Computed values

Co16 Hf1 Ru4 Zr3 (P-43m) by r²SCAN -> net spin moment 1.28 μB per atom
CrSb3SeS7 (R3m) by HSE -> net spin moment 0.22 μB per atom
double perovskite Sr2CoWO6 (I4/m), (100) face, thickness t = 8.3 Å by r²SCAN (remark: not the ground state) -> net spin moment 0.30 μB per atom
Co1 Ni3 (P-6m2), (11-20) face, thickness t = 3.7 Å by GGA-PBEsol -> net spin moment 1.03 μB per atom
Ni1 Pt2 Ru3 (Cm), (010) face, thickness t = 6.8 Å by HSE03 -> net spin moment 0.74 μB per atom
Al4 Ni3 Ti1 (I4/mmm) by HSE -> net spin moment 0.25 μB per atom
MnFe2PdNi2 (P4/mmm), (110) surface, 7.4 Å film by r²SCAN -> net spin moment 1.99 μB per atom
Eu1 Hf1 S3 (Pnma), (100) face, thickness t = 14.1 Å by HISS -> net spin moment 1.40 μB per atom
Fe1 Pt1 Rh2 (I-4m2), (100) face, thickness t = 3.8 Å by vdW-DF-C09 -> net spin moment 1.06 μB per atom
rhombohedral NdOF by N12 -> net spin moment 1.00 μB per atom
Mn1 Pd4 (I4/m), (001) face, thickness t = 3.9 Å by r²SCAN (remark: not the ground state) -> net spin moment 1.04 μB per atom
Cu1 Pd8, film with its surfaces parallel to the (110) planes, ~12 Å thick ({100} of the parent cubic lattice), outermost Pd replaced by Ni by r²SCAN -> net spin moment 0.45 μB per atom